Simulation summary

| Formula | Space group | Theory | S-wave velocity of the polycrystalline material [km s⁻¹] | θ_D^el [K] |
|---|---|---|---|---|
| K4H3F | Pm-3m, no. 221 | PET-OMAD-S (machine-learned potential) | 2.570 | 307.2 |